Computed values

Formula	Space group	Theory	Result
La3AuN (lanthanum gold nitride)	P4/mbm	r2SCAN+rVV10	gold electric field gradient (Vzz) -12.6 ×10²¹ V/m²; ηQ(Au) 0.59; magnitude of e²qQ/h at the Au site 167 MHz; highest NQR transition frequency for Au 88.0 MHz
LiIrSb (lithium iridium antimonide)	P4/nmm	DFT (r2SCAN)	iridium electric field gradient (Vzz) 5.42 ×10²¹ V/m²; ηQ(Ir) 0.00
intermetallic Y2Ni2Au	P4/mbm	DFT (r2SCAN)	gold electric field gradient (Vzz) 25.5 ×10²¹ V/m²; ηQ(Au) 0.00; magnitude of e²qQ/h at the Au site 338 MHz; highest NQR transition frequency for Au 169 MHz
intermetallic Y4Pt2Zn5	P2/m	DFT (r2SCAN)	platinum electric field gradient (Vzz) 33.4 ×10²¹ V/m²; ηQ(Pt) 0.40